According to r2SCAN, Ba2LaO6Ru [R-3, #148] (uniaxially strained by +0.8% along [1-100]) has a magnetic moment of 0.3 μB/atom.
According to PET-OMat-S (machine-learned potential), CuInIrTi [F-43m, #216] has a K0 of 155 GPa.
At the optB88-vdW level, AlAsGa2P2 [I4/mmm, #139] (remark: doubtful: it includes the strain energy of another functional's geometry) shows a formation enthalpy of -0.1 eV atom⁻¹.
According to HSE06, CdSe4Te2Zn5 [P31m, #157] has a calculated smallest valence-to-conduction band gap at the same k-point of 1.893 eV.
At the r2SCAN level, AlGeO5Y [Pbam, #55] ((010)-plane biaxial strain: +3%) (remark: doubtful) shows a hole eff. mass (directional harmonic avg.) of 3.442 mₑ.
According to HISS, Au2PbSn3 [Pn-3m, #224] (remark: without LO-TO splitting) has a highest phonon wavenumber at q = 0 (without LO–TO splitting) of 131 1/cm.
According to SCAN+rVV10, CS2 [R-3c, #167] (remark: doubtful: it includes the strain energy of another functional's geometry) has a formation enthalpy of 0.2 eV atom⁻¹.
At the EAM (force field) level, Pd8Ta [I4/mmm, #139] shows a modulus of rigidity (Hill average) of 33.05 GPa, a VRH-averaged elastic modulus E of 93.11 GPa, a C11 of 227.0 GPa, a C12 of 108.2 GPa, a C13 of 168.8 GPa and a C33 of 196.3 GPa.
At the r2SCAN+rVV10 level, ScBN2 [P-6m2] shows an electronic density of states near the Fermi level (within about 0.4 eV) of 0.278 states/eV per atom.
According to LDA, Hf4S3Se7Sn [P3m1, #156] (+1.6% strain along the [1-100] axis, no transverse cell relaxation) has a calculated bandgap energy of 0.2 eV.
At the PBEsol level, stannite Cu2S4SnZn (uniaxially strained by +0.75% along [110]) shows an E_strained − E_unstrained of 0.265 meV per atom and a longitudinal stress in uniaxial tension (+) or compression (−) of 0.660 GPa.
At the r2SCAN level, AuAgCo6In4 [P3m1] shows an optical reflectivity at a wavelength of 589 nm of 46.08 %, a refractive index at 589 nm of 2.308, an extinction coefficient at 589 nm of 2.486, a refractive index at 193 nm of 1.267 and an extinction coefficient at 193 nm of 2.136.
At the LDA level, BiO2Y2 [I4/mmm, #139] (uniaxially strained by +1.2% along [100]) shows an electronic density of states near the Fermi level (within about 0.2 eV) of 0.119 states/eV per atom, an E_strained − E_unstrained of 0.651 meV per atom and a longitudinal stress in uniaxial tension (+) or compression (−) of 0.962 GPa.
At the rev-vdW-DF2 level, Ti2Pt2S3Se5 [Pm] shows an optical reflectivity at a wavelength of 589 nm of 45.00 %, a refractive index at 589 nm of 3.235, an extinction coefficient at 589 nm of 2.365, a refractive index at 193 nm of 2.037 and an extinction coefficient at 193 nm of 1.763.
At the PBEsol level, CuBSSe [Cc] (-0.8% biaxial strain in the (100) plane) shows a hole eff. mass (directional harmonic avg.) of 0.348 mₑ, a median optical transition energy of 4.832 eV, an E_strained − E_unstrained of 1.490 meV per atom and an average in-plane stress (tensile positive) of -1.905 GPa.
According to PBEsol, Mo2O6TiV [R3, #146] (uniaxially strained by +2% along [0001]) (remark: doubtful) has a mean atomic volume of 10 Å³ per atom.